- FeAsO4 in No. 109: r2SCAN+U lead of parallel spins over the best other order -91 meV per magnetic atom
- Y3CI3 in No. 162: DFT (r2SCAN) lead of parallel spins over the best other order 7 meV per magnetic atom
- NiTiO2F2 in I41md: r2SCAN+U lead of parallel spins over the best other order -4 meV per magnetic atom
- K2MnO2 in No. 72: DFT (r2SCAN) lead of parallel spins over the best other order -145 meV per magnetic atom
- LaMnGa2Al in I-4m2: DFT (r2SCAN) lead of parallel spins over the best other order 100 meV per magnetic atom
- Na2OsTaO6 in No. 14: DFT (r2SCAN) lead of parallel spins over the best other order -273 meV per magnetic atom
- Li2FeO3 in Cc: r2SCAN+U lead of parallel spins over the best other order -14 meV per magnetic atom
- Li3Mn2Fe3O8 in No. 1: DFT (r2SCAN) lead of parallel spins over the best other order -353 meV per magnetic atom
- Fe2OCl4 in No. 12: DFT (r2SCAN) lead of parallel spins over the best other order -300 meV per magnetic atom
- CuFeO(PO4) in No. 15: DFT (r2SCAN) lead of parallel spins over the best other order -83.5 meV per magnetic atom
- Ba2VWO6 in No. 225: r2SCAN+U lead of parallel spins over the best other order -62.9 meV per magnetic atom
- Co3PtN in No. 221: DFT (r2SCAN) lead of parallel spins over the best other order 81 meV per magnetic atom
- Li3Ni4O8 in No. 12: r2SCAN+U (remark: the magnetic order is undecided) lead of parallel spins over the best other order -6 meV per magnetic atom
- LaMn6O12 in No. 148: r2SCAN+U lead of parallel spins over the best other order 14 meV per magnetic atom
- PdCrCl6 in No. 5: r2SCAN+U+rVV10 (remark: the magnetic order is undecided) lead of parallel spins over the best other order 0.0 meV per magnetic atom
- V2Zn4O in No. 164: DFT (r2SCAN) lead of parallel spins over the best other order -171 meV per magnetic atom